Calculated properties

[r2SCAN meta-GGA] Al4 As2 N1 P1 (P-4m2, no. 115), using the Ga4NPAs2 cell parameters: mean nearest-neighbour (NN) spacing = 2.266 angstrom, average distance from the Al site to the atoms in its nearest-neighbour shell = 2.282 angstrom